According to rVV10, MgCdPb2O4 (I4mm) has a volume of 18.3 Å³ per atom.
According to PBE, orthorhombic WTaN₂ (Pmm2) has a lattice constant a of 2.893 Å, a lattice constant b of 2.917 Å, a lattice constant c of 5.045 Å, a density of 15.32 g/cm³, a mean distance to the nearest neighbour of 2.217 Å and a mean distance from N to its 6 nearest neighbours of 2.219 Å.